When GeCl3 (R-3) (at 2 GPa) is calculated with HSE06+D3, the change in cell volume is -18.13 %.

When tetragonal CHN (at 1 GPa) is calculated with HSE06+D3, the change in cell volume is -11.15 %.

When PtRu9 (P-6m2, hexagonal) (at 10 GPa) is calculated with r²SCAN, the change in cell volume is -2.805 %.

When Al4AgCo3 (P4/mmm, tetragonal) (at 6 GPa) is calculated with r²SCAN, the change in cell volume is -3.513 %.